MACE-MPA-0 (machine-learned potential) run on Th2CoN3 (Immm, orthorhombic) finished: Debye characteristic temperature from elastic data = 367.5 K
PBEsol run on LiCu2 (P-3m1, trigonal) finished: Debye characteristic temperature from elastic data = 355.0 K
r²SCAN run on W2SiC (P4/mmm, tetragonal), in the Ta2SiC lattice finished: Debye characteristic temperature from elastic data = 332.6 K
PET-OMAD-S (machine-learned potential) run on ordered Sn0.5Ge1.5SiN4 (Pm, monoclinic) finished: Debye characteristic temperature from elastic data = 570.9 K
r²SCAN run on Ag2H6SeSO10 (P1, triclinic) finished: Debye characteristic temperature from elastic data = 212.0 K
PBEsol run on K3Br2I (P-6m2, hexagonal) finished: Debye characteristic temperature from elastic data = 147.6 K
PET-MAD-S 1.6 (machine-learned potential) run on yttrium mononitride (P63/mmc, hexagonal), starting model isostructural with NiAs finished: Debye characteristic temperature from elastic data = 530.2 K
PBE run on Mg3N2O8 (P21/c) finished: Debye characteristic temperature from elastic data = 589.8 K
LDA run on BiAl3O6 (R3, rhombohedral) finished: Debye characteristic temperature from elastic data = 610.0 K
MACE-MPA-0 (machine-learned potential) run on HfNbO4 (Cmmm, orthorhombic) finished: Debye characteristic temperature from elastic data = 455.7 K
PBE run on HfMoN2 (P-6m2, hexagonal) finished: Debye characteristic temperature from elastic data = 592.3 K
PBEsol run on NiAg (R-3m, rhombohedral) finished: Debye characteristic temperature from elastic data = 341.2 K